First-principles data

## HfZrSe4, sheet
PBEsol results
ionisation energy: 5.52 eV

## vanadium(IV) selenide, 2D form, on the lattice of NbSe2
MS2 results
ionisation energy: 5.95 eV

## AsSbSTe2, 2D form, +1% biaxial strain in its plane
PBE+SOC results
ionisation energy: 4.95 eV

## ordered SnS0.5Se0.5, 2D form, +3.2% uniaxial strain in its plane, at right angles to a shortest lattice vector, other dimensions held
PBE results
ionisation energy: 4.53 eV

## copper indium disulfide, 2D form
PBEsol+D3(BJ) results
ionisation energy: 5.63 eV

## caesium fluoride, 2D form
HSE06 results
ionisation energy: 6.49 eV

## SnSSe, 2D form
LDA results
ionisation energy: 6.28 eV

## GeSSe, 2D form, on the lattice of SnSSe
PBEsol results
remark: doubtful
ionisation energy: 6.69 eV

## Ge2PBr, 2D form, -1.2% biaxial strain in its plane
LDA results
ionisation energy: 5.89 eV

## Sn3S4Se2, 2D form, +1.5% biaxial strain in its plane
PBE results
remark: doubtful
ionisation energy: 6.24 eV

## MgO, sheet
HSE06 results
ionisation energy: 5.99 eV

## GST-124, 2D form, -2% biaxial strain in its plane
HSE06 results
remark: doubtful
ionisation energy: 4.52 eV

## BiVBr6, 2D form, +1% uniaxial strain along a shortest lattice vector
PBE results
ionisation energy: 5.81 eV

## ordered In0.5Ga0.5S, 2D form, -1.5% biaxial strain in its plane
r2SCAN results
remark: doubtful
ionisation energy: 6.91 eV

## GeSc2Se4, 2D form, +1.5% biaxial strain in its plane
rev-vdW-DF2 results
remark: doubtful
ionisation energy: 5.17 eV

## ordered SnS0.5Te0.5, 2D form, +2% biaxial strain in its plane
PBEsol results
ionisation energy: 4.40 eV